Formula & Method & Remark & Result \\
\hline
lone Ti ad-atom on Mo(100) & transition-state theory on r²SCAN+rVV10 with PBEsol's prefactor & this method missed its lab check on barriers; the slab's magnetism may be an artefact & single-path hopping rate in the most favorable direction at 25 °C 2.3 s⁻¹; single-path hopping rate in the most favorable direction at 100 °C 700 s⁻¹; single-path hopping rate in the most favorable direction at 250 °C 460000 s⁻¹; single-path hopping rate in the most favorable direction at 400 °C 1.7e+07 s⁻¹ \\
Rh/RuAl(110) (single adatom, bare surface) & transition-state theory on r²SCAN+rVV10 with rev-vdW-DF2's prefactor & this method missed its lab check on barriers; the program warned about an electronic state; the slab's magnetism may be an artefact & single-path hopping rate in the most favorable direction at 25 °C 400 s⁻¹; single-path hopping rate in the most favorable direction at 100 °C 31000 s⁻¹; single-path hopping rate in the most favorable direction at 250 °C 4.5e+06 s⁻¹; single-path hopping rate in the most favorable direction at 400 °C 7.1e+07 s⁻¹ \\
single Al adatom on the Al_0.75Ge_0.25 surface alloy on Al(111) (alloyed in the top layer only) & transition-state theory on PBEsol with r²SCAN+rVV10's prefactor & not checked against measurements; the added element's arrangement is assumed; only a scale, as the barrier is under 3 kT & single-path hopping rate in the most favorable direction at 100 °C 2.4e+11 s⁻¹; single-path hopping rate in the most favorable direction at 250 °C 5.3e+11 s⁻¹; single-path hopping rate in the most favorable direction at 400 °C 8.2e+11 s⁻¹ \\
Ag(100) with a single Ag adatom & transition-state theory on r²SCAN+rVV10 & this method missed its lab check on barriers & single-path hopping rate in the most favorable direction at 25 °C 1700 s⁻¹; single-path hopping rate in the most favorable direction at 100 °C 120000 s⁻¹; single-path hopping rate in the most favorable direction at 250 °C 1.5e+07 s⁻¹; single-path hopping rate in the most favorable direction at 400 °C 2.2e+08 s⁻¹ \\
a single Cu adatom on two layers of pseudomorphic Ni on Cu(111) & transition-state theory on r²SCAN+rVV10 with PBEsol's prefactor & not checked against measurements; the added element's arrangement is assumed; only a scale, as the barrier is under 3 kT & single-path hopping rate in the most favorable direction at 100 °C 1.6e+11 s⁻¹; single-path hopping rate in the most favorable direction at 250 °C 3.4e+11 s⁻¹; single-path hopping rate in the most favorable direction at 400 °C 5.1e+11 s⁻¹ \\
Ru/GaN(10$\bar{1}$0) (single adatom, bare surface) & transition-state theory on PBEsol with r²SCAN+rVV10's prefactor & the same calculation in r2SCAN+rVV10 missed its lab check on barriers & single-path hopping rate in the most favorable direction at 25 °C 110000 s⁻¹; single-path hopping rate in the most favorable direction at 100 °C 3e+06 s⁻¹; single-path hopping rate in the most favorable direction at 250 °C 1.3e+08 s⁻¹; single-path hopping rate in the most favorable direction at 400 °C 1.1e+09 s⁻¹ \\
a single Mo adatom on one layer of pseudomorphic Pd on Ru(0001) & transition-state theory on PBEsol with r²SCAN+rVV10's prefactor & not checked against measurements; functionals disagree on its spin; the added element's arrangement is assumed; only a scale, as the barrier is under 3 kT & single-path hopping rate in the most favorable direction at 250 °C 7e+10 s⁻¹; single-path hopping rate in the most favorable direction at 400 °C 1.3e+11 s⁻¹ \\
lone Au ad-atom on W(110) & transition-state theory on PBEsol with r²SCAN+rVV10's prefactor & the same calculation in r2SCAN+rVV10 missed its lab check on barriers & single-path hopping rate in the most favorable direction at 25 °C 3.8e+07 s⁻¹; single-path hopping rate in the most favorable direction at 100 °C 2.9e+08 s⁻¹; single-path hopping rate in the most favorable direction at 250 °C 2.9e+09 s⁻¹; single-path hopping rate in the most favorable direction at 400 °C 1e+10 s⁻¹ \\
isolated Cu adatom on 2 ML of pseudomorphic Pt on Ir(111) & transition-state theory on RPBE with r²SCAN+rVV10's prefactor & not checked against measurements; the added element's arrangement is assumed & single-path hopping rate in the most favorable direction at 25 °C 1.2e+10 s⁻¹; single-path hopping rate in the most favorable direction at 100 °C 3.6e+10 s⁻¹ \\
adsorbed Sn monomer on graphene & transition-state theory on PBEsol with r²SCAN+rVV10's prefactor & the same calculation in r2SCAN+rVV10 missed its lab check on barriers; only a scale, as the barrier is under 3 kT & single-path hopping rate in the most favorable direction at 25 °C 3.2e+11 s⁻¹; single-path hopping rate in the most favorable direction at 100 °C 3.4e+11 s⁻¹; single-path hopping rate in the most favorable direction at 250 °C 3.6e+11 s⁻¹; single-path hopping rate in the most favorable direction at 400 °C 3.7e+11 s⁻¹ \\
Cl/TiN(100) (single adatom, bare surface) & transition-state theory on rev-vdW-DF2 with r²SCAN+rVV10's prefactor & the same calculation in r2SCAN+rVV10 missed its lab check on barriers; the program warned about an electronic state & single-path hopping rate in the most favorable direction at 25 °C 1.3e+07 s⁻¹; single-path hopping rate in the most favorable direction at 100 °C 1.5e+08 s⁻¹; single-path hopping rate in the most favorable direction at 250 °C 2.3e+09 s⁻¹; single-path hopping rate in the most favorable direction at 400 °C 1.1e+10 s⁻¹ \\
individual B adatom on the bare Ta-terminated (0001) face of θ-phase TaN & transition-state theory on rev-vdW-DF2 & the same calculation in r2SCAN+rVV10 missed its lab check on barriers & single-path hopping rate in the most favorable direction at 25 °C 300 s⁻¹; single-path hopping rate in the most favorable direction at 100 °C 40000 s⁻¹; single-path hopping rate in the most favorable direction at 250 °C 1.1e+07 s⁻¹; single-path hopping rate in the most favorable direction at 400 °C 2.3e+08 s⁻¹ \\
a single Au adatom on bare AlN(10-10) & transition-state theory on rev-vdW-DF2 with r²SCAN+rVV10's prefactor & the same calculation in r2SCAN+rVV10 missed its lab check on barriers & single-path hopping rate in the most favorable direction at 25 °C 2.3e+06 s⁻¹; single-path hopping rate in the most favorable direction at 100 °C 4.1e+07 s⁻¹; single-path hopping rate in the most favorable direction at 250 °C 1.1e+09 s⁻¹; single-path hopping rate in the most favorable direction at 400 °C 6.7e+09 s⁻¹ \\
single Cu adatom on 4H-SiC(0001), with one H on each top Si atom & transition-state theory on PBEsol with r²SCAN+rVV10's prefactor & the same calculation in r2SCAN+rVV10 missed its lab check on barriers & single-path hopping rate in the most favorable direction at 25 °C 5.1e+06 s⁻¹; single-path hopping rate in the most favorable direction at 100 °C 6.3e+07 s⁻¹; single-path hopping rate in the most favorable direction at 250 °C 1.1e+09 s⁻¹; single-path hopping rate in the most favorable direction at 400 °C 5.4e+09 s⁻¹ \\
Rh/GaAs(110) (single adatom, bare surface) & transition-state theory on rev-vdW-DF2 with r²SCAN+rVV10's prefactor & the same calculation in r2SCAN+rVV10 missed its lab check on barriers; it lies within the top layers, so is no ordinary adatom & single-path hopping rate in the most favorable direction at 25 °C 0.0053 s⁻¹; single-path hopping rate in the most favorable direction at 100 °C 4.5 s⁻¹; single-path hopping rate in the most favorable direction at 250 °C 10000 s⁻¹; single-path hopping rate in the most favorable direction at 400 °C 710000 s⁻¹ \\
Pt(110) with a single Pt adatom & transition-state theory on PBEsol & the same calculation in r2SCAN+rVV10 missed its lab check on barriers & single-path hopping rate in the most favorable direction at 25 °C 7.5e-07 s⁻¹; single-path hopping rate in the most favorable direction at 100 °C 0.0039 s⁻¹; single-path hopping rate in the most favorable direction at 250 °C 65 s⁻¹; single-path hopping rate in the most favorable direction at 400 °C 14000 s⁻¹ \\